Calculated properties

Crystal  System  Functional  Remark  Result
α-cristobalite SiO2(101) with 4.9 single silanols per nm²  reaction O-AlMeCl* + O3 → O-AlCl(OOOMe)* (oxidant's insertion; following O-H* + AlMe2Cl → O-AlMeCl* + CH4; the grafted Al is bonded to one O and one OH of the surface), 1.63 nm² cell  r2SCAN+rVV10  not checked against measurements  pre-reaction adsorption energy, negative when bound -0.32 eV; reaction energy relative to the separated reactants -3.53 eV
Ge(111) terminated with one H per outermost Ge atom  etch step I(g) → I (on its neighbour Ge), with the surface's Ge-Ge parted (the first reaction of I• near the Ge-Ge back bond of (*Ge)GeI3; once the site has reacted with 2 HI), 1.25 nm² cell  HSE06-D3(BJ)//r2SCAN+rVV10 with a ωB97M-V cluster correction  not checked against measurements; without the halogen atom's spin-orbit coupling  binding energy of the reactant on the surface before reaction (negative if bound) -0.52 eV
Si(100)-(2×1), with one H on each dimer atom  etch step (*Si)2(*SiH)Si• + CF4(g) → (*Si)2(*SiH)SiF + CF3(g) (the dangling bond taking F from CF4), 1.18 nm² cell  RPBE//r2SCAN+rVV10  not checked against measurements  initial-state adsorption energy Ead (negative for binding) 0.12 eV; reaction energy ΔEr (free reactants → free products) -0.31 eV; energy of reaction from infinitely separated reactants to surface-bound products prior to desorption -0.25 eV; E_des of the gaseous product -0.06 eV
β-Si3N4(0001) with 6.0 × 10¹⁴ NH2/cm² and 6.0 × 10¹⁴ NH/cm²  etch step (*N)2(*NH)SiF + HF(g) → (*N)2SiF2···*NH2 (HF adding across the Si-N back bond (to *NH); biaxially strained by +2%), 1.56 nm² cell  HSE06-D3(BJ)//r2SCAN+rVV10 with a CCSD(T) cluster correction  not checked against measurements  initial-state adsorption energy Ead (negative for binding) -0.72 eV